PBEsol ΔSCF on r²SCAN+rVV10 geometries predicts that a Cl atom (bonded to Si) of intact adsorbed SiH2Cl2 on clean surface of InGaZnO4 in the amorphous phase (coverage 0.86 per nm²) (remark: its lab check passed, but had no case like this; one small patch, and a learned potential made the glass; at best metastable, as a reacted form is lower) has an EB(Cl 2p3/2) (adsorbate-free surface E_vac = 0, calibrated to one experimental line) of 206.58 eV.
r²SCAN on r²SCAN+rVV10 geometries gives the reaction Si-N + HF → Si-F + H-N of one molecule with one Si-N bond in hydrogenated silicon nitride glass (SiN:H, H atomic fraction 20%) represented by Si44N62H26 (at one 1.78 Å bond picked for a low transition state, with the attacked Si bonded to 4 N, and the leaving N to 1 H and 2 Si at angles of 112° and 133° to the bond) (remark: not checked against measurements; the glass is a bond-switching model) an energy of the pre-reaction complex relative to the gas-phase molecule and the bare glass of -0.44 eV.
PBEsol predicts that Li2AuTl (space group F-43m) (r2SCAN structure) (remark: the lattice has imaginary phonons at 295 K in one or more functionals) has a resistivity–mean free path product, constant-λ approximation of 10.7 ×10⁻¹⁶ Ω m².
ωB97M-V/SMD//B3LYP-D4 with no outer waters predicts that the aqueous [Hf(H2O)8]4+ complex (square antiprismatic, singlet) has an ε_HOMO of -13.259 eV, an E_LUMO (possibly a diffuse state) of 0.146 eV, a ΔG_solv (implicit solvent) of -3218.9 kJ/mol and a total dipole moment (COM origin) of 3.42 D.
r²SCAN+rVV10 predicts that an O atom (in CH3O3S; bonded to S, and to In of the surface; one of 3 alike) of the adsorbed product of the step OH* + MeSO3H → O3SMe* + H2O on hydroxylated cubic bixbyite In2O3(111) (3.4 bridging OH/nm²) (coverage 0.56 per nm²) (remark: the product may have lower forms) has an oxygen–sulfur bond length of 1.46 angstrom, an O–In(surf) bond length of 2.33 angstrom and a vertical position with respect to the top non-H surface atom prior to adsorption of 0.5 angstrom.
optB88-vdW//PBE0-D3(BJ) predicts that the gas-phase reaction Al(CH3CH(CH2)CH3)2(hfac) → Al(CH3CH(CH2)CH3)(hfac)(CH3) + CH3CHCH2 (hfac: hexafluoroacetylacetonate) (remark: not checked against measurements) has a ΔHr(T = 298 K) of 73.1 kJ/mol.
ωB97M-V//r²SCAN+rVV10 gives H2S adsorbed on silicon (100)-(2×1) with one OH and one H on every dimer, the OH groups lined up on the same side of the row (coverage 0.85 per nm², intact) (remark: not checked against measurements) an Ead (negative values indicate attraction to the surface) of -0.37 eV.
LAK on r²SCAN geometries predicts that an In atom (bonded to 6 O at 2.09 to 2.26 Å) in amorphous InGaZnO_x (In/Ga/Zn molar ratio 10/1/1) (defect-free, quenched sample 3) (remark: such values missed their lab check, which had only other elements; a learned potential made the glass) has a ¹¹⁵In C_Q of 147 MHz.
r²SCAN+rVV10 predicts that the reaction 1/2 H2(g) → H(surface) on Al(111) + 4.8 H/nm² (adsorbed on the bare surface) (0.83 nm² cell) (remark: this method missed its lab check; a rebuilt layer, which a real surface needn't reach) has a mean energy of reaction for building up this coverage from zero of 0.16 eV and a ΔEr averaged over the coverage interval starting at 3.6 nm⁻² and ending at this coverage of -0.05 eV.
PBE0-D3(BJ)//ωB97X-D3(BJ) predicts that the process SiOF(OH)(g) + e⁻ → SiF(OH)(g) + O⁺(g) + 2e⁻ (remark: not checked against measurements) has a reaction threshold energy from thermochemistry at 0 K of 19.19 eV.
non-spin-polarized r²SCAN+rVV10//rev-vdW-DF2 in VASP gives the reaction NH2NH* → NH2* + NH* on Rh(211) (remark: the same calculation in rev-vdW-DF2 missed its lab check; these minima needn't be the lowest) an activation barrier of the forward step, referenced to the local minimum just before the saddle point of 0.722 eV and an Ea,rev from the local minimum directly following the TS of 0.539 eV.
r²SCAN with HSE06 band edges gives a H_N center in α-Si3N4 (space group P31c) (on the 2a site with 3 Si neighbours at a mean 1.73 Å) (remark: a charge may not be stable; an unsure finite-size correction; the carriers may be the host's own; the host's gap may be too narrow) an E(2-/4-) - E_VBM of 5.90 eV and an E_CBM - E(2-/4-) of 0.23 eV.